Within SevenNet-l3i5 (machine-learned potential), Au4CoCuSn2 (I4mm) is found to have an enthalpy of formation of 0.07 eV atom⁻¹.